Computed values

crystal & symmetry & system & functional & remark & result \\
\hline
Ga$_2$In$_3$PSb$_4$ & Imm2 & - & r2SCAN meta-GGA & - & lattice constant a 4.408 angstrom; lattice constant b 4.422 angstrom; cell parameter along the c axis 31.42 angstrom \\
Lu$_2$CAt$_2$ & P$\bar{3}$m1 & 2D form, 2-layer-thick film & r²SCAN+D3(BJ) & - & cleavage energy 0.33 J/m² \\
Pd$_5$S$_2$ (001) surface & C2/c & t$_{film}$ = 10.7 Å & r2SCAN meta-GGA & - & surface formation energy 0.77 J/m² \\
InSc$_2$N (001) surface & Cmcm & t$_{film}$ = 11.2 Å & HSE12 & doubtful: it includes the strain energy of another functional's geometry & surface formation energy 1.06 J/m² \\